Simulation summary

r2SCAN+U run on monoclinic Bi1 O3 V1 in Cc, monoclinic finished: energy of the lowest non-altermagnetic order relative to the lowest altermagnetic order = -15.5 meV per magnetic atom
r2SCAN+U run on monoclinic O4 V3 in C2/c, monoclinic finished: energy of the lowest non-altermagnetic order relative to the lowest altermagnetic order = -14.8 meV per magnetic atom
DFT-r2SCAN run on tetragonal Fe2 Ga4 Li1 in P4/mmm, tetragonal finished: energy of the lowest non-altermagnetic order relative to the lowest altermagnetic order = -266.7 meV per magnetic atom
r2SCAN+U run on tetragonal Be1 Cu2 O3 in P-4m2, tetragonal finished: energy of the lowest non-altermagnetic order relative to the lowest altermagnetic order = -1.5 meV per magnetic atom